Simulation summary

strontium carbodiimide (C2/m, #12) by PBEsol → Debye temperature from elastic constants 284.3 K, single-crystal elastic constant C11 86.08 GPa, single-crystal elastic constant C12 36.07 GPa, single-crystal elastic constant C13 48.77 GPa, single-crystal elastic constant C33 148.0 GPa, single-crystal elastic constant C44 5.41 GPa
SiMoO5 (C2/c) by SevenNet-0 (machine-learned potential) → Debye temperature from elastic constants 445.9 K
Ga2AlN2P (P3m1, #156) by PBEsol → Debye temperature from elastic constants 534.9 K
Cd2MnTe3 (P6_3mc, #186) by PBEsol (remark: not the ground state) → Debye temperature from elastic constants 157.7 K
ZrGaZn2 (I4/mmm, #139) by HSE06 → Debye temperature from elastic constants 304.9 K
CsGaSbH (P3m1, #156) by PBEsol → Debye temperature from elastic constants 202.3 K
Ti2FeZn3 (R-3m, #166) by PBEsol (remark: doubtful) → Debye temperature from elastic constants 467.5 K
RhZnSn (F-43m) by PBEsol → Debye temperature from elastic constants 216.4 K
ZrTaNb2 (Fm-3m, #225) by PBEsol → Debye temperature from elastic constants 221.0 K
Zr2AlN (R-3m, #166) by PBEsol → Debye temperature from elastic constants 502.2 K
Sr2Al2O5 (C2/m) by PBEsol → Debye temperature from elastic constants 548.2 K
Al4P2AsSb (P-4m2, #115) by PBEsol → Debye temperature from elastic constants 398.7 K
MnFeNiGa (F-43m) by PBEsol → Debye temperature from elastic constants 469.1 K
Cs2CaH2F2 (I4/mmm) by HSE06 → Debye temperature from elastic constants 228.0 K
TaPt2Se5Te (Cm) by rVV10 → Debye temperature from elastic constants 190.7 K
KLiCdO2 (C2/m, #12) by PBEsol → Debye temperature from elastic constants 295.2 K
Sc3AlO6 (P-3m1, #164) by PBEsol → Debye temperature from elastic constants 531.7 K
CaAuAg (Imm2, #44) by PBEsol → Debye temperature from elastic constants 173.8 K
KCdP (P6_3/mmc, #194) by GAM → Debye temperature from elastic constants 246.9 K
CaBiAsO6 (P312, #149) by PBEsol → Debye temperature from elastic constants 407.7 K
TaNiGe (Pnma, #62) by r2SCAN → Debye temperature from elastic constants 357.1 K
Al2NP (P-4m2, #115) by vdW-DF3-opt2 → Debye temperature from elastic constants 649.7 K
MgAgZn2 (I4/mmm) by HSE06 → Debye temperature from elastic constants 238.6 K
Na5H4Cl (Immm, #71) by HSE06 → Debye temperature from elastic constants 428.6 K